Calculated properties

Formula, Space group, Case, Functional, Remark, Result, experiment
Pb4SbAsBr2, I-4m2, -, r2SCAN, -, theoretical density 7.482 g/cm3; average nearest-neighbor distance 2.993 Å; cell parameter a 6.333 Å; lattice parameter c 13.12 Å; mean Pb-site bond distance (CN = 6) 3.218 Å, -
tetragonal CuIn₂BiSe₂, I4̄m2, -, r2SCAN, -, theoretical density 6.332 g/cm3; average nearest-neighbor distance 2.605 Å; cell parameter a 4.401 Å; lattice parameter c 17.88 Å; mean Bi-site bond distance (CN = 4) 2.849 Å, -
monoclinic OsTe₂Br₁₂, C2/m, -, r2SCAN+rVV10, -, theoretical density 4.776 g/cm3; average nearest-neighbor distance 2.509 Å; cell parameter a 14.46 Å; b-axis length 11.34 Å; lattice parameter c 6.528 Å; conventional unit cell angle β 114.2 degrees, -
tetragonal CaLuSeS, P4mm, -, PBEsol, -, theoretical density 6.314 g/cm3; average nearest-neighbor distance 2.711 Å; cell parameter a 3.933 Å; lattice parameter c 11.09 Å; mean Lu-site bond distance (CN = 6) 2.779 Å, -
monoclinic ScAg₂InS₄, P2/m, -, r2SCAN, -, theoretical density 4.509 g/cm3; average nearest-neighbor distance 2.412 Å; cell parameter a 6.695 Å; b-axis length 3.775 Å; lattice parameter c 7.413 Å; conventional unit cell angle β 98.07 degrees, -
orthorhombic VRuCoSi₃, Pmm2, -, r2SCAN, -, theoretical density 5.839 g/cm3; average nearest-neighbor distance 2.342 Å; cell parameter a 3.775 Å; b-axis length 3.863 Å; lattice parameter c 5.756 Å; mean V-site bond distance (CN = 10) 2.608 Å, -
hexagonal PdTe (palladium monotelluride), P6₃mc, -, r2SCAN, -, theoretical density 7.389 g/cm3; average nearest-neighbor distance 2.594 Å; cell parameter a 3.968 Å; lattice parameter c 7.714 Å; smallest separation between any palladium atom and another atom 2.594 Å, "PdTe (kotulskite, nickeline type, P63/mmc): density = 9.18 g/cm³"
rhombohedral Lu₃YO₆, R3̄, -, r2SCAN, -, theoretical density 8.235 g/cm3; average nearest-neighbor distance 2.193 Å; cell parameter a 9.439 Å; lattice parameter c 11.13 Å; mean Y-site bond distance (CN = 6) 2.238 Å, -
hexagonal PbRhO₃, P6₃/mmc, -, r2SCAN, -, theoretical density 8.885 g/cm3; average nearest-neighbor distance 2.155 Å; cell parameter a 5.558 Å; lattice parameter c 5.003 Å; mean Pb-site bond distance (CN = 12) 2.888 Å, -
rhombohedral TlUF₆, R3̄, -, PBEsol, -, theoretical density 6.528 g/cm3; average nearest-neighbor distance 2.182 Å; cell parameter a 7.799 Å; lattice parameter c 8.061 Å; mean Tl-site bond distance (CN = 12) 3.093 Å, -
orthorhombic NaIn₂Cl₃, Immm, -, HSE06, -, theoretical density 3.341 g/cm3; average nearest-neighbor distance 2.946 Å; cell parameter a 4.152 Å; b-axis length 6.123 Å; lattice parameter c 14.03 Å; mean Cl-site bond distance (CN = 6) 3.118 Å, -
tetragonal Zr₄Hf₅Ti₃V₄, I4mm, -, PBEsol, -, theoretical density 9.013 g/cm3; average nearest-neighbor distance 2.795 Å; cell parameter a 6.474 Å; lattice parameter c 14.11 Å; average distance from the Hf site to the atoms in its nearest-neighbour shell 3.003 Å, -
trigonal TaNb₂SiC₄, P3m1, P3m1 order with 30% unlike pairs, r2SCAN, -, theoretical density 6.957 g/cm3; average nearest-neighbor distance 2.011 Å; cell parameter a 3.298 Å; lattice parameter c 22.45 Å, -
rhombohedral MoGa, R3̄m, -, r2SCAN, -, theoretical density 8.927 g/cm3; average nearest-neighbor distance 2.753 Å; cell parameter a 2.836 Å; lattice parameter c 13.28 Å; smallest separation between any molybdenum atom and another atom 2.753 Å, -
triclinic ZnIn₂S₂TeSe, P1, -, HSE06, -, theoretical density 4.842 g/cm3; average nearest-neighbor distance 2.462 Å; cell parameter a 5.705 Å; b-axis length 5.816 Å; lattice parameter c 6.971 Å; mean In-site bond distance (CN = 4) 2.590 Å, -
orthorhombic Zr₂Co₂Au, Immm, -, r2SCAN, "doubtful: the cells may be in different spin or electronic states, so their differences needn't come from the stated change", theoretical density 10.02 g/cm3; average nearest-neighbor distance 2.445 Å; cell parameter a 4.240 Å; b-axis length 5.275 Å; lattice parameter c 7.366 Å; mean Au-site bond distance (CN = 4) 2.627 Å, -
AlB2-type BaGa₂, -, -, r2SCAN, -, theoretical density 5.307 g/cm3; average nearest-neighbor distance 2.902 Å; cell parameter a 4.405 Å; lattice parameter c 5.154 Å; mean Ga-site bond distance (CN = 3) 2.543 Å, "a = 4.429, c = 5.076 Å (AlB2 type)"
hexagonal Ti₃Ni₂In₃, P6̄2m, -, r2SCAN, -, theoretical density 7.500 g/cm3; average nearest-neighbor distance 2.677 Å; cell parameter a 7.116 Å; lattice parameter c 3.057 Å; mean Ni-site bond distance (CN = 11) 2.741 Å, -
FeNi5, P-62m, -, PBEsol, -, theoretical density 9.194 g/cm3; average nearest-neighbor distance 2.453 Å; cell parameter a 4.267 Å; lattice parameter c 4.001 Å; mean Fe-site bond distance (CN = 12) 2.463 Å, -
trigonal RuIr₆Ag₃, P3m1, -, r2SCAN, -, theoretical density 17.51 g/cm3; average nearest-neighbor distance 2.680 Å; cell parameter a 2.745 Å; lattice parameter c 22.94 Å; mean Ir-site bond distance (CN = 12) 2.747 Å, -
tetragonal ordered Rb₀.₅K₀.₅As₃, I422, -, PBEsol, -, theoretical density 3.642 g/cm3; average nearest-neighbor distance 2.586 Å; cell parameter a 7.437 Å; lattice parameter c 9.465 Å; average distance from the As site to the atoms in its nearest-neighbour shell 2.263 Å, -
monoclinic Al₄N₃As, Cm, -, r2SCAN, -, theoretical density 3.592 g/cm3; average nearest-neighbor distance 1.969 Å; cell parameter a 12.17 Å; b-axis length 3.327 Å; lattice parameter c 5.755 Å; conventional unit cell angle β 116.8 degrees, -
tetragonal MnNi₃Al₂, P4/mmm, -, PBEsol, -, theoretical density 6.708 g/cm3; average nearest-neighbor distance 2.476 Å; cell parameter a 2.867 Å; lattice parameter c 8.584 Å; average distance from the Ni site to the atoms in its nearest-neighbour shell 2.609 Å, -
monoclinic Y₆As₂P₃Te, C2/m, -, PBEsol, -, theoretical density 5.313 g/cm3; average nearest-neighbor distance 2.809 Å; cell parameter a 17.67 Å; b-axis length 4.041 Å; lattice parameter c 8.136 Å; conventional unit cell angle β 103.6 degrees, -